Simulation summary

| crystal | space group | system | theory | remark | WF [eV] |
|---|---|---|---|---|---|
| hexagonal ScMoC2 | P63/mmc | (11-20) surface plane, 7.8 Å thick film | mBEEF | - | 3.67 |
| orthorhombic Nb3CN2 | Immm | (001) surface plane, 9.4 Å thick film | DFT (r2SCAN) | - | 3.31 |
| orthorhombic LaAgZn2 | Pnma | (100) surface plane, 10.5 Å thick film | DFT (PBEsol) | - | 3.26 |
| monoclinic TaWMo3S10 | Cm | ultrathin sheet, thickness 1 layer | r²SCAN+D3(BJ) | - | 5.94 |
| rhombohedral LaFe2Si | R3m | (11-20) surface plane, 5.9 Å thick film | DFT (r2SCAN) | doubtful | 3.57 |
| tetragonal Ti4Co | I4/m | (100) surface plane, 3.5 Å thick film | hybrid DFT (HSE06) | - | 3.62 |
| triclinic V2Mo13 | P-1 | (100) surface plane, 10.2 Å thick film | DFT (r2SCAN) | - | 3.93 |
| Mg2GaAl2 | P2/m | (100) surface, 13.0 Å film | rMS-RPBEl | - | 3.60 |
| Y5RuCu4 | - | (110) film, about 7 Å thick, with Ag for the outermost Cu | DFT (LDA) | - | 3.23 |
| orthorhombic Cu5P2 | Ibam | (110) surface plane, 10.2 Å thick film | DFT (r2SCAN) | - | 4.92 |
| trigonal TiWP2 | P-3m1 | (10-10) surface plane, 11.0 Å thick film | hybrid DFT (HSE06) | - | 4.62 |
| Co2Ge | Pnma | (100) surface, 7.4 Å film | DFT (PBEsol) | - | 4.66 |
| zirconium triselenide (ZrSe3) | - | antimony-on-selenium substitution (SbSe) (3-fold site) in a sheet, 16.7% Sb substitution | DFT (r2SCAN) | doubtful: the cells may differ in a second way, such as a distortion that only some of them made, so their differences needn't come from the stated change | 5.32 |
| CeH2P2O6 | - | lanthanum-on-cerium substitution (LaCe) in a sheet, substituted fraction x = 1/4 | DFT (PBEsol) | - | 6.87 |
| orthorhombic Co2Ni2GeSi3 | Fmm2 | (110) surface plane, 11.0 Å thick film | DFT (PBEsol) | - | 4.92 |
| monoclinic LaPd2Sn2 | C2/m | (010) surface plane, 10.2 Å thick film | r²SCAN+SOC | - | 3.87 |